Task: estimate the DFT (r2SCAN) result for the (001) surface plane of Ni8Ga2Sb (#12) (slab thickness = 10.9 Å).
Answer: mean distance to the nearest neighbour 2.429 Å, distance between the film's outermost nuclei 10.10 Å and shortest distance between two atoms 2.403 Å